Calculated properties

amorphous oxide of In and Zn in the atomic ratio 1:2, O atom (bonded to 1 In and 3 Zn; 2.78 Å from the defect) at an O vacancy holding two H (charge 0; as two H on metals; the missing O was bonded to 2 In and 2 Zn; nearest metals Zn at 1.9 Å, In at 2.4 Å, Zn at 2.6 Å, In at 2.8 Å and Zn at 3.0 Å) by r2SCAN meta-GGA (remark: not checked against measurements; a learned potential made the glass; with the core hole its sign may differ) => O 1s binding energy shift in the initial-state approximation, relative to the O mean in the pristine film 0.00 eV, O 1s binding energy shift without final-state effects, relative to the same atom in the absence of the defect 0.02 eV
w-AlN, Ru substituting for Al, charge -1, spin 1, about C3v symmetry, nucleus: N with 3 Al at 1.82 to 1.85 Å and 1 Ru at 2.12 Å, 2.12 Å from the atom with the most spin, mean of 3 alike by HSE06 hybrid DFT (remark: the ground state is unsure) => isotropic hyperfine parameter A_iso of ¹⁴N 3.56 MHz, ¹⁴N dipolar HFCC A_dip (A∥ = A_iso + 2A_dip) -1.37 MHz, ¹⁴N quadrupole coupling constant e²qQ/h 0.89 MHz, η_EFG 0.03, integrated spin magnetization in the atom's Voronoi volume 0.102 electrons, integrated s spin density inside the atomic PAW sphere 0.003 electrons
SiHCl3* on Mo3Si(110) (Si-terminated) with 7.4 Br per nm² pre-adsorbed, supercell area of 1.35 nm² by r2SCAN+rVV10//rev-vdW-DF2 (remark: the same calculation in rev-vdW-DF2 missed its lab check on clean surfaces) => binding energy to the surface (negative if bound) -0.35 eV
complex of one oxygen vacancy and 2 fluorine atoms near the a-HfO2/a-SiO2 interface, at a depth of 2.0 Å in amorphous HfO2 from interface 1 by r2SCAN meta-GGA (remark: one site in one model; a nearby site is lower; a lower state of another sort isn't counted; not checked against measurements) => passivation energy gain relative to 2 free F atoms (positive = bound), for charge +1 both with and without the added atoms 9.69 eV